Computed values

We ran r2SCAN on Au-197 Mossbauer data on tetragonal Au2 Ca5 Sn1 [I4/mcm] and found that its Mössbauer quadrupole splitting of gold is -1.31 mm/s, its principal EFG component Vzz at the Au site is -12.3 ×10²¹ V/m² and its η of the EFG at Au is 0.22. We ran r2SCAN on orthorhombic Au1 In1 Pd1 Pt1 [Pmmm] and found that its principal EFG component Vzz at the Pt site is -15.8 ×10²¹ V/m² and its η of the EFG at Pt is 0.22. When monoclinic Bi3 La1 S6 [P2_1/m] is calculated with HSE06 with spin–orbit coupling, the intrinsic electron or hole concentration at 600 K is 4.5e+14 cm⁻³. When Sc2Mg2C [R-3m] is calculated with r2SCAN, the worst-axis ρ0λ is 118 ×10⁻¹⁶ Ω m². Measurements on NiP2 (C2/c) find a band gap of 0.5 eV (monoclinic, polycrystal, thermal gap, extrapolated to 0 K, resistivity versus temperature). We ran G0W0@r²SCAN on monoclinic NiP2 (geometry optimized with r2SCAN) and found that its calculated direct band gap is 0.63 eV. When orthorhombic Ga1 Ir2 Mg2 [Immm] is calculated with r2SCAN, the magnitude of e²qQ/h at the Ir site is 773 MHz and the max. NQR freq. (Ir) is 390 MHz. We ran HSE06 on N substituting for Si (N_Si) in orthorhombic Ca1 Mg1 Si1 [Pnma] (remark: further charges may be stable) and found that its (+/0) CTL above the VBM is 0.10 eV and its (+/0) CTL below the CBM is 0.20 eV. When Se substituting for O (Se_O) in β-Ga2O3 (4i, frac. coords. 0.16 0 0.61, growth conditions minimizing the defect's E_form) is calculated with r²SCAN with HSE06 band edges (remark: further charges may be stable), the formation energy (charge +2, Fermi level at VBM) is -1.16 eV and the formation energy (charge +1, Fermi level at VBM) is 0.58 eV.